First-principles data

Within r2SCAN, Sr5CaAl2O8F2 [Fmm2] is found to have a bulk modulus B0 of 103 GPa. P6Pt4Sr [C2/c] was studied in r2SCAN, where its number of 5d electrons per platinum atom in filled states equals 8.8, its occupied Pt 5d band center relative to the valence band maximum equals -3.81 eV, its number of 3p electrons per phosphorus atom in filled states equals 3.6 and its occupied P 3p band center relative to the valence band maximum equals -4.02 eV. TaNb3Mn4 [P4/mmm] was studied in r2SCAN, where its stiffness coefficient c11 equals 467 GPa, its stiffness coefficient c12 equals 123 GPa, its stiffness coefficient c13 equals 123 GPa, its stiffness coefficient c33 equals 469 GPa, its stiffness coefficient c44 equals 82.7 GPa and its stiffness coefficient c66 equals 83.6 GPa. H6LiMnRb2 [P-3m1] was studied in r2SCAN, where its electron effective mass mn* (density of states) equals 2.3 mₑ, its 300 K effective density of conduction-band states NC equals 8.5e+19 cm⁻³, its separation between the lowest conduction band and the next one of the same spin equals 0.13 eV, its energy of the opposite-spin conduction band minimum above the CBM equals 0.52 eV, its mdh* equals 25 mₑ and its valence-band effective DOS at 300 K equals 3e+21 cm⁻³. Within r2SCAN, perovskite-type BCeRh3 is found to have a number of 5d electrons per cerium atom in filled states of 2.3, a centroid of the occupied Ce 5d PDOS (EF = 0) of -3.17 eV, a number of 4f electrons per cerium atom in filled states of 1.1, a centroid of the occupied Ce 4f PDOS (EF = 0) of -1.56 eV, a number of 4d electrons per rhodium atom in filled states of 8.2 and a centroid of the occupied Rh 4d PDOS (EF = 0) of -2.88 eV. Cr3N8Sr8 [C2/m] was studied in r2SCAN, where its ΔE_hull equals 58 meV/atom, its cohesive energy per atom equals 4.23 eV atom⁻¹ and its crystallographic density Dx equals 4.39 g/cm3. B2CoMn [Amm2] was studied in r2SCAN, where its (ρλ)_max (worst transport axis) equals 13.7 ×10⁻¹⁶ Ω m² and its spin polarization of the current equals 40 %. graftonite-type trimanganese bis(orthophosphate) was studied in r²SCAN+U, where its effective mass of electrons along the crystallographic b axis equals 0.43 mₑ, its effective mass of electrons at an angle of 14° to the crystallographic a axis equals 0.49 mₑ and its electron effective mass me* at 14° from the (001) normal equals 0.53 mₑ. O6OsTaTl [Cm] was studied in r2SCAN, where its nearest-neighbour bond length d(Os–O) equals 1.81 Å, its nearest-neighbour bond length d(Ta–O) equals 1.87 Å and its nearest-neighbour bond length d(Tl–O) equals 2.62 Å. AgGa2O6V [C2/c] was studied in r²SCAN shifted to the HSE06 gap, where its refractive index at 589 nm for light polarized almost perpendicular to the bc plane equals 1.96, its refractive index at 589 nm at 3° to the c axis equals 2.03 and its refractive index along the b axis at 589 nm equals 2.03. Cu4Si3Y [P4/mmm] was studied in r2SCAN, where its heat of formation equals -0.38 eV atom⁻¹. N3ScW [P21/m] was studied in r2SCAN, where its stiffness coefficient c44 equals 58.0 GPa, its stiffness coefficient c55 equals 29.0 GPa, its stiffness coefficient c66 equals 66.4 GPa, its stiffness coefficient c15 equals 11.9 GPa, its stiffness coefficient c25 equals 36.1 GPa and its stiffness coefficient c35 equals 24.8 GPa. Within r2SCAN, AgCaIn4Mg2 [R-3m] is found to have a heat of formation of -0.19 eV atom⁻¹. Ag2Na2S4U [C2/m] was studied in r2SCAN, where its nearest-neighbour bond length d(Ag–S) equals 2.49 Å, its nearest-neighbour bond length d(U–S) equals 2.73 Å and its nearest-neighbour bond length d(Na–S) equals 2.86 Å. ordered CaIn0.75Ga0.25 [P4/mmm] was studied in r2SCAN, where its volume equals 27.3 Å3/atom. CsK2TcBr8 [P2/m] was studied in r²SCAN+rVV10 shifted to the HSE06 gap, where its direct absorption onset at α = 10 μm⁻¹ equals 0.78 eV and its ideal solar conversion efficiency of a 0.5 micron thick PV cell without phonon-assisted absorption equals 23.4 %.